DFT results

| formula | symmetry | case | method | remark | formation energy [eV atom⁻¹] |
|---|---|---|---|---|---|
| TaWMo2S8 | Cm, No. 8 | - | LDA | doubtful: it includes the strain energy of another functional's geometry | -1.28 |
| V2MoAl | P42/mmc, No. 131 | - | MS-PBEl | doubtful: it includes the strain energy of another functional's geometry | -0.17 |
| SrCaFeGeO6 | P4/nmm, No. 129 | - | PBEsol | - | -2.20 |
| Ga2TeSe4 | C2/m, No. 12 | - | PET-OMAD-S+D3(BJ) (machine-learned potential) | - | -0.39 |
| Co2WGe3 | P-4m2, No. 115 | - | MACE-MPA-0 (machine-learned potential) | - | -0.07 |
| Pb4Zn3Te7 | R3m, No. 160 | - | PET-OMat-S (machine-learned potential) | - | -0.29 |
| Ag3NbSeTe3 | Ima2, No. 46 | - | MACE-MPA-0 (machine-learned potential) | - | -0.33 |
| Zn2Sc2S2Se3 | P-3m1, No. 164 | - | rev-vdW-DF2 | - | -1.04 |
| CrCo3 | P63/mmc, No. 194 | - | PBEsol | - | -0.03 |
| ordered In1.75Ga0.25AsBi | Pm, No. 6 | - | PBEsol | - | -0.03 |
| ordered Mg0.25Cd0.75O | Cmmm, No. 65 | chemically ordered, Imma | PBEsol+D3(BJ) | doubtful: it includes the strain energy of another functional's geometry | -1.58 |
| Pt2ZnSi2 | C2/m, No. 12 | - | revTPSS | doubtful: it includes the strain energy of another functional's geometry | -0.50 |